Simulation summary

DFT-r2SCAN run on non-crystalline InGaZnO4, O atom (bonded to 3 Ga at 1.83 to 2.11 Å), defect-free, melt-quenched sample 1 (remark: such values missed their lab check; a learned potential made the glass) finished: oxygen-17 quadrupolar coupling C_Q = 6.05 MHz, η (EFG) = 0.31
DFT-r2SCAN run on amorphous mixed oxide of indium, gallium and zinc in the atomic proportions 1:1:4, O atom (bonded to 1 In, 1 Ga and 2 Zn; 3.86 Å from the defect) at interstitial H (charge -1; as a hydroxyl; nearest metals In at 2.5 Å, Zn at 2.7 Å, Zn at 2.7 Å, Zn at 2.7 Å and Zn at 2.7 Å) (remark: such values missed their lab check; a learned potential made the glass; metals trap two of the electrons, and in HSE06 such forms are almost never as stable as charge +1; includes a lasting rearrangement of the glass) finished: oxygen-17 quadrupolar coupling C_Q = -3.55 MHz, η (EFG) = 0.54
HSE06 on r2SCAN geometries run on amorphous mixed oxide of indium, gallium and zinc in the atomic proportions 2:1:3, O atom (bonded to 1 In and 3 Zn at 1.96 to 2.12 Å), defect-free, melt-quenched sample 1 (remark: such values missed their lab check; a learned potential made the glass) finished: oxygen-17 quadrupolar coupling C_Q = 1.77 MHz
DFT-r2SCAN run on amorphous In-Ga-Zn oxide (In:Ga:Zn = 10:1:1), O atom (bonded to 3 In and 1 Ga; 3.40 Å from the defect) at interstitial H (charge -1; as H on metal; nearest metals In at 1.8 Å, In at 2.1 Å, In at 2.9 Å, In at 2.9 Å and In at 3.2 Å) (remark: such values missed their lab check; a learned potential made the glass; usually not the lowest form at this charge) finished: oxygen-17 quadrupolar coupling C_Q = -0.78 MHz, η (EFG) = 0.79
DFT-r2SCAN run on amorphous mixed oxide of indium, gallium and zinc in the atomic proportions 2:2:1, O atom (bonded to 2 In, 1 Ga and 1 Zn; 3.89 Å from the defect) at interstitial H (charge -1; as H on metal; nearest metals Zn at 1.6 Å, In at 1.9 Å, In at 3.0 Å, Zn at 3.3 Å and Zn at 3.3 Å) (remark: such values missed their lab check; a learned potential made the glass; usually not the lowest form at this charge; includes a lasting rearrangement of the glass) finished: oxygen-17 quadrupolar coupling C_Q = 2.57 MHz, η (EFG) = 0.52
DFT-r2SCAN run on amorphous In-Ga-Zn oxide (In:Ga:Zn = 3:1:1), O atom (bonded to 2 In and 1 Ga; 3.76 Å from the defect) at interstitial H (charge +1; as a hydroxyl; nearest metals Zn at 2.4 Å, Zn at 2.4 Å, In at 2.6 Å, Zn at 2.8 Å and Zn at 2.9 Å) (remark: such values missed their lab check; a learned potential made the glass) finished: oxygen-17 quadrupolar coupling C_Q = -3.86 MHz, η (EFG) = 0.82
r2SCAN with semicore states run on amorphous In-Ga oxide (In:Ga = 3:1), O atom (bonded to 3 In at 2.08 to 2.21 Å), defect-free, quenched sample 2 (remark: such values missed their lab check; a learned potential made the glass) finished: oxygen-17 quadrupolar coupling C_Q = 5.08 MHz
DFT-r2SCAN run on non-crystalline In-Zn oxide of metal composition In:Zn = 1:1, O atom (bonded to 3 In and 1 Zn at 1.90 to 2.21 Å), defect-free, melt-quenched sample 4 (remark: such values missed their lab check; a learned potential made the glass) finished: oxygen-17 quadrupolar coupling C_Q = -1.59 MHz, η (EFG) = 0.27
LAK on r2SCAN geometries run on amorphous In-Ga-Zn oxide (In:Ga:Zn = 1:3:6), O atom (bonded to 1 Ga and 2 Zn; to 1 Ga and 3 Zn without the defect; 2.97 Å from the defect) at interstitial H (charge +1; as a hydroxyl; nearest metals Zn at 2.5 Å, Zn at 2.7 Å, In at 2.7 Å, Zn at 2.7 Å and Ga at 2.8 Å) (remark: such values missed their lab check; a learned potential made the glass; includes a lasting rearrangement of the glass) finished: oxygen-17 quadrupolar coupling C_Q = 3.55 MHz
DFT-r2SCAN run on amorphous mixed oxide of indium, gallium and zinc in the atomic proportions 5:1:3, O atom (bonded to 1 In and 3 Zn at 1.90 to 2.11 Å), defect-free, melt-quenched sample 3 (remark: such values missed their lab check; a learned potential made the glass; the sign means little, as η is near 1) finished: oxygen-17 quadrupolar coupling C_Q = -1.88 MHz, η (EFG) = 0.96
DFT-r2SCAN run on amorphous mixed oxide of indium, gallium and zinc in the atomic proportions 1:1:2, O atom (bonded to 2 In and 1 Zn; 2.84 Å from the defect) at an O vacancy (charge 0; the missing O was bonded to 2 In and 2 Zn; nearest metals Zn at 1.7 Å, In at 2.0 Å, In at 2.1 Å, Zn at 2.4 Å and In at 3.2 Å) (remark: such values missed their lab check; a learned potential made the glass) finished: oxygen-17 quadrupolar coupling C_Q = 4.03 MHz, η (EFG) = 0.74
HSE06 on r2SCAN geometries run on amorphous mixed oxide of indium, gallium and zinc in the atomic proportions 5:1:6, O atom (bonded to 2 In and 2 Zn; 3.26 Å from the defect) at interstitial H (charge +1; as a hydroxyl; nearest metals Zn at 2.3 Å, Zn at 2.5 Å, In at 2.5 Å, In at 2.7 Å and In at 2.9 Å) (remark: such values missed their lab check; a learned potential made the glass) finished: oxygen-17 quadrupolar coupling C_Q = -1.86 MHz
DFT-r2SCAN run on non-crystalline In-Zn oxide of metal composition In:Zn = 1:3, O atom (bonded to 2 In and 2 Zn; 2.81 Å from the defect) at interstitial H (charge -1; as a hydroxyl; nearest metals Zn at 2.3 Å, Zn at 2.4 Å, In at 2.7 Å, Zn at 2.7 Å and Zn at 2.8 Å) (remark: such values missed their lab check; a learned potential made the glass; it may ionize in a larger cell; metals trap two of the electrons, and in HSE06 such forms are almost never as stable as charge +1) finished: oxygen-17 quadrupolar coupling C_Q = 1.92 MHz, η (EFG) = 0.60
DFT-r2SCAN run on amorphous mixed oxide of indium, gallium and zinc in the atomic proportions 1:3:2, O atom (bonded to 1 In and 3 Zn at 1.93 to 2.14 Å), defect-free, melt-quenched sample 3 (remark: such values missed their lab check; a learned potential made the glass) finished: oxygen-17 quadrupolar coupling C_Q = -3.07 MHz, η (EFG) = 0.32
DFT-r2SCAN run on amorphous mixed oxide of indium, gallium and zinc in the atomic proportions 1:2:1, O atom (bonded to 2 In, 1 Ga and 1 Zn; 3.95 Å from the defect) at interstitial H (charge -1; as a hydroxyl; nearest metals Zn at 2.3 Å, Ga at 2.4 Å, Zn at 2.9 Å, In at 2.9 Å and Ga at 3.0 Å) (remark: such values missed their lab check; a learned potential made the glass; metals trap two of the electrons, and in HSE06 such forms are almost never as stable as charge +1; includes a lasting rearrangement of the glass) finished: oxygen-17 quadrupolar coupling C_Q = 3.42 MHz, η (EFG) = 0.89
DFT-r2SCAN run on non-crystalline Ga-Zn oxide of metal composition Ga:Zn = 1:1, O atom (bonded to 2 Ga and 2 Zn at 1.85 to 2.46 Å), defect-free, melt-quenched sample 1 (remark: such values missed their lab check; a learned potential made the glass) finished: oxygen-17 quadrupolar coupling C_Q = -2.96 MHz, η (EFG) = 0.73
DFT-r2SCAN run on amorphous mixed oxide of indium, gallium and zinc in the atomic proportions 3:2:1, O atom (bonded to 2 In and 1 Ga; to 2 In, 1 Ga and 1 Zn without the defect; 2.68 Å from the defect) at an O vacancy (charge +2; the missing O was bonded to 2 In and 1 Zn; nearest metals In at 2.3 Å, In at 2.6 Å, Zn at 2.8 Å, Ga at 2.9 Å and Ga at 3.4 Å) (remark: such values missed their lab check; a learned potential made the glass; the sign means little, as η is near 1) finished: oxygen-17 quadrupolar coupling C_Q = -3.94 MHz, η (EFG) = 0.92
HSE06 on r2SCAN geometries run on non-crystalline In2O3, O atom (bonded to 3 In; to 4 In without the defect; 3.76 Å from the defect) at interstitial H (charge +1; as a hydroxyl; nearest metals In at 2.6 Å, In at 2.6 Å, In at 2.7 Å, In at 3.1 Å and In at 3.3 Å) (remark: such values missed their lab check; a learned potential made the glass) finished: oxygen-17 quadrupolar coupling C_Q = 5.06 MHz
DFT-r2SCAN run on amorphous Ga-Zn oxide (Ga:Zn = 5:1), O atom (bonded to 3 Ga; 3.55 Å from the defect) at interstitial H (charge +1; as a hydroxyl; nearest metals Ga at 2.4 Å, Zn at 2.4 Å, Ga at 2.6 Å, Ga at 3.1 Å and Ga at 3.2 Å) (remark: such values missed their lab check; a learned potential made the glass) finished: oxygen-17 quadrupolar coupling C_Q = 6.00 MHz, η (EFG) = 0.42
LAK on r2SCAN geometries run on amorphous In-Ga oxide (In:Ga = 2:1), O atom (bonded to 1 In and 2 Ga; to 2 In and 2 Ga without the defect; 3.91 Å from the defect) at interstitial H (charge -1; as H on metal; nearest metals In at 1.9 Å, In at 1.9 Å, Ga at 2.5 Å, Ga at 2.6 Å and In at 3.2 Å) (remark: such values missed their lab check; a learned potential made the glass; usually not the lowest form at this charge; includes a lasting rearrangement of the glass) finished: oxygen-17 quadrupolar coupling C_Q = 3.55 MHz
HSE06 on r2SCAN geometries run on amorphous mixed oxide of indium, gallium and zinc in the atomic proportions 4:1:1, O atom (bonded to 4 In; 2.94 Å from the defect) (the higher in coupling of 2 such) at interstitial H (charge +1; as a hydroxyl; nearest metals In at 2.5 Å, In at 2.6 Å, In at 2.8 Å, Ga at 3.1 Å and In at 3.1 Å) (remark: such values missed their lab check; a learned potential made the glass; the sign means little, as η is near 1) finished: oxygen-17 quadrupolar coupling C_Q = 2.83 MHz
HSE06 on r2SCAN geometries run on amorphous mixed oxide of indium, gallium and zinc in the atomic proportions 4:2:3, O atom (bonded to 1 In and 2 Ga; 2.94 Å from the defect) at an O vacancy holding one H (charge -1; as H on metal; the missing O was bonded to 2 In and 2 Zn; nearest metals In at 2.1 Å, Zn at 2.2 Å, Zn at 2.3 Å, In at 2.4 Å and In at 2.8 Å) (remark: such values missed their lab check; a learned potential made the glass; it may ionize in a larger cell; metals trap two of the electrons, and in HSE06 such forms are almost never as stable as charge +1) finished: oxygen-17 quadrupolar coupling C_Q = 6.35 MHz
HSE06 on r2SCAN geometries run on amorphous In-Zn oxide (In:Zn = 1:5), O atom (bonded to 4 Zn; 2.62 Å from the defect) at an O vacancy (charge +2; the missing O was bonded to 4 Zn; nearest metals Zn at 1.7 Å, Zn at 2.1 Å, Zn at 2.9 Å, Zn at 2.9 Å and Zn at 3.0 Å) (remark: such values missed their lab check; a learned potential made the glass) finished: oxygen-17 quadrupolar coupling C_Q = -1.83 MHz
LAK on r2SCAN geometries run on non-crystalline In-Zn oxide of metal composition In:Zn = 2:1, O atom (bonded to 2 In and 2 Zn at 1.91 to 2.17 Å), defect-free, melt-quenched sample 1 (remark: such values missed their lab check; a learned potential made the glass) finished: oxygen-17 quadrupolar coupling C_Q = -1.39 MHz
LAK on r2SCAN geometries run on amorphous In-Ga-Zn oxide (In:Ga:Zn = 2:1:2), O atom (of a hydroxyl; neighbours Ga at 2.04 Å (which has 5 O), Ga at 2.07 Å (5 O), Zn at 2.13 Å (5 O); H at 0.974 Å; 0.97 Å from the defect) at interstitial H (charge +1; as a hydroxyl; nearest metals Ga at 2.3 Å, Zn at 2.4 Å, Ga at 2.5 Å, Ga at 2.9 Å and In at 3.3 Å) (remark: such values missed their lab check; a learned potential made the glass; includes a lasting rearrangement of the glass) finished: oxygen-17 quadrupolar coupling C_Q = -5.30 MHz, η (EFG) = 0.53
DFT-r2SCAN run on non-crystalline In-Zn oxide of metal composition In:Zn = 1:2, O atom (bonded to 2 In and 2 Zn; 3.05 Å from the defect) at interstitial H (charge -1; as H on metal; nearest metals Zn at 1.6 Å, Zn at 1.8 Å, Zn at 2.3 Å, Zn at 3.1 Å and In at 3.3 Å) (remark: such values missed their lab check; a learned potential made the glass; usually not the lowest form at this charge; includes a lasting rearrangement of the glass) finished: oxygen-17 quadrupolar coupling C_Q = 2.51 MHz, η (EFG) = 0.70